{"compound": "AlCuGaMn", "space_group": "Pmmm", "method": "r²SCAN", "reflectance (450 nm) [%]": 46, "reflectance (550 nm) [%]": 52, "reflectance (633 nm) [%]": 51, "reflectance (650 nm) [%]": 52}
{"compound": "AgMg6Pt2", "space_group": "P-3m1", "method": "r²SCAN", "reflectance (450 nm) [%]": 63, "reflectance (550 nm) [%]": 64, "reflectance (633 nm) [%]": 64, "reflectance (650 nm) [%]": 66}
{"compound": "Ga4Pt2Sr3", "space_group": "C2/m", "method": "r²SCAN", "reflectance (450 nm) [%]": 51, "reflectance (550 nm) [%]": 57, "reflectance (633 nm) [%]": 62, "reflectance (650 nm) [%]": 62}
{"compound": "PPtSc", "space_group": "P2_1/m", "method": "r²SCAN", "reflectance (450 nm) [%]": 48, "reflectance (550 nm) [%]": 49, "reflectance (633 nm) [%]": 48, "reflectance (650 nm) [%]": 47}
{"compound": "Au4La3Zn4", "space_group": "Immm", "method": "r²SCAN", "reflectance (450 nm) [%]": 54, "reflectance (550 nm) [%]": 59, "reflectance (633 nm) [%]": 63, "reflectance (650 nm) [%]": 64}
{"compound": "ordered Hf0.5Ti0.5As", "space_group": "P-3m1", "method": "r²SCAN", "reflectance (450 nm) [%]": 41, "reflectance (550 nm) [%]": 39, "reflectance (633 nm) [%]": 42, "reflectance (650 nm) [%]": 43}
{"compound": "MgNi4Zn5", "space_group": "P4/mmm", "method": "r²SCAN", "reflectance (450 nm) [%]": 44, "reflectance (550 nm) [%]": 55, "reflectance (633 nm) [%]": 63, "reflectance (650 nm) [%]": 64}
{"compound": "In3Mg3Sn2", "space_group": "Pmmm", "method": "r²SCAN", "reflectance (450 nm) [%]": 82, "reflectance (550 nm) [%]": 80, "reflectance (633 nm) [%]": 80, "reflectance (650 nm) [%]": 80}
{"compound": "Ba2GaSb2", "space_group": "C2/m", "method": "r²SCAN+rVV10", "reflectance (450 nm) [%]": 36, "reflectance (550 nm) [%]": 38, "reflectance (633 nm) [%]": 35, "reflectance (650 nm) [%]": 34}
{"compound": "Y6C3OS2", "space_group": "C2/m", "method": "r²SCAN", "reflectance (450 nm) [%]": 28, "reflectance (550 nm) [%]": 30, "reflectance (633 nm) [%]": 31, "reflectance (650 nm) [%]": 31}
{"compound": "NiPdTe3", "space_group": "Cmc2_1", "method": "r²SCAN", "reflectance (450 nm) [%]": 54, "reflectance (550 nm) [%]": 59, "reflectance (633 nm) [%]": 64, "reflectance (650 nm) [%]": 64}
{"compound": "OsSc6Te2", "space_group": "P-62m", "method": "r²SCAN", "reflectance (450 nm) [%]": 42, "reflectance (550 nm) [%]": 40, "reflectance (633 nm) [%]": 54, "reflectance (650 nm) [%]": 56}
{"compound": "In3Pt12Sn", "space_group": "P4/mmm", "method": "r²SCAN", "reflectance (450 nm) [%]": 60, "reflectance (550 nm) [%]": 67, "reflectance (633 nm) [%]": 64, "reflectance (650 nm) [%]": 64}
{"compound": "AgPd8Si2", "space_group": "Immm", "method": "r²SCAN", "reflectance (450 nm) [%]": 56, "reflectance (550 nm) [%]": 62, "reflectance (633 nm) [%]": 65, "reflectance (650 nm) [%]": 65}
{"compound": "B2La3Pt13", "space_group": "P6/mmm", "method": "r²SCAN", "reflectance (450 nm) [%]": 56, "reflectance (550 nm) [%]": 60, "reflectance (633 nm) [%]": 61, "reflectance (650 nm) [%]": 62}
{"compound": "Al3Ni2Ru", "space_group": "P4/mmm", "method": "r²SCAN", "reflectance (450 nm) [%]": 46, "reflectance (550 nm) [%]": 49, "reflectance (633 nm) [%]": 51, "reflectance (650 nm) [%]": 52}
{"compound": "CuGa2IrLa", "space_group": "P4/nmm", "method": "r²SCAN", "reflectance (450 nm) [%]": 52, "reflectance (550 nm) [%]": 53, "reflectance (633 nm) [%]": 54, "reflectance (650 nm) [%]": 55}
{"compound": "AsBaCu2Sb", "space_group": "P4/nmm", "method": "r²SCAN", "reflectance (450 nm) [%]": 42, "reflectance (550 nm) [%]": 31, "reflectance (633 nm) [%]": 28, "reflectance (650 nm) [%]": 30}
{"compound": "CaNi2Cu", "space_group": "R3m", "method": "r²SCAN", "reflectance (450 nm) [%]": 55, "reflectance (550 nm) [%]": 55, "reflectance (633 nm) [%]": 55, "reflectance (650 nm) [%]": 55}
{"compound": "Mo5Si2V", "space_group": "P-4m2", "method": "r²SCAN", "reflectance (450 nm) [%]": 58, "reflectance (550 nm) [%]": 61, "reflectance (633 nm) [%]": 61, "reflectance (650 nm) [%]": 61}
{"compound": "PtRhSn4Sr2", "space_group": "Amm2", "method": "r²SCAN", "reflectance (450 nm) [%]": 44, "reflectance (550 nm) [%]": 43, "reflectance (633 nm) [%]": 43, "reflectance (650 nm) [%]": 43}
{"compound": "Ba2Pd3Ga4Ge", "space_group": "P-4m2", "method": "r²SCAN", "reflectance (450 nm) [%]": 50, "reflectance (550 nm) [%]": 64, "reflectance (633 nm) [%]": 67, "reflectance (650 nm) [%]": 67}